Formula; Symmetry; System; Functional; Minimum Ru–P interatomic distance in charge state +1 [Å]; Ruthenium displacement from the lattice site in the +1 charge state [Å]; Minimum Ru–P interatomic distance in charge state 0 [Å]; Ruthenium displacement from the lattice site in the 0 charge state [Å]
Al3InP4; P-43m; substitutional ruthenium on the aluminum site (Ru_Al), ordered phase of the alloy; r2SCAN; 2.29; 0.01; 2.31; 0.03